First-principles data

- RhCl(PF3)2* → RhCl(PF3)* + PF3* on NH-precovered Rh(111) (3.8 NH/nm²), simulation cell of 1.57 nm² in the surface plane: RPBE//rev-vdW-DF2 (remark: it may split as it lands) activation barrier from the adsorbed reactant 0.33 eV
- cyclo[CH2CH2CH2CH2CH2CH2]* → cyclo[CH2CH2CH2CH2CH2CH]* + H* on Ru(0001): optB88-vdW//rev-vdW-DF2 (remark: the same calculation in rev-vdW-DF2 missed its lab check) activation barrier from the adsorbed reactant 0.79 eV, energy of the transition state relative to the gas-phase reactant 0.00 eV
- c-[CCCH2CHCCCHCH2]* → CCHCH2CCCH2CHC* on Ir(211): optB88-vdW//rev-vdW-DF2 (remark: the same calculation in rev-vdW-DF2 missed its lab check) activation barrier from the adsorbed reactant 0.97 eV
- reaction MoO(EtCp)* → Mo(EtCp)* + O* on Mo(110): rev-vdW-DF2 (remark: this method missed its lab check) activation barrier from the adsorbed reactant 0.80 eV